Simulation summary

Calculations on ordered Zr0.75Ti0.25Sb (space group R3) with r2SCAN yield a unscreened plasma energy of free electrons of 3.59 eV, a lowest plasmon of 17.25 eV, a sunlight absorbed by an opaque piece of 50 %, a daylight through a 10 nm film of 26 %, a width of hyperbolic range of 0.00 eV and a mean interband ε2 from 800 to 2500 nm of 20.
Calculations on Ba4MnPa3O12 (space group Im-3m) with r2SCAN yield a unscreened plasma energy of free electrons of 0.63 eV, a lowest plasmon of 0.28 eV, an interband onset of 4.83 eV, a width of clear window above plasmon of 4.55 eV, a sunlight absorbed by an opaque piece of 87 % and a daylight through a 10 nm film of 94 %.
Calculations on Au3In2Si (space group Cmcm) with r2SCAN yield a unscreened plasma energy of free electrons of 5.70 eV, a least unscreened plasma energy over polarisations of 5.51 eV, a lowest plasmon of 10.60 eV, a plasmonic quality −ε1/ε2 at 633 nm of 0.77, a sunlight absorbed by an opaque piece of 24 % and a daylight through a 10 nm film of 18 %.
Calculations on C15 CaPd2 (space group Fd-3m) with r2SCAN yield a unscreened plasma energy of free electrons of 3.81 eV, a lowest plasmon of 8.83 eV, a plasmonic quality −ε1/ε2 at 633 nm of 0.62, a sunlight absorbed by an opaque piece of 40 %, a daylight through a 10 nm film of 32 % and a mean interband ε2 from 800 to 2500 nm of 36.